r2SCANh predicts that LiYSe2 (space group R-3m) has a formation energy of -2.0 eV per atom.